Simulation summary

ScRhTe (F-43m) by HSE06, with r2SCAN's spin-orbit correction -> calculated absorber energy bandgap (E$_{g}$) in the photodiode 0.99 eV
germanium ditelluride (P2$_{1}$/c) by HSE06, with r2SCAN's spin-orbit correction -> calculated absorber energy bandgap (E$_{g}$) in the photodiode 1.06 eV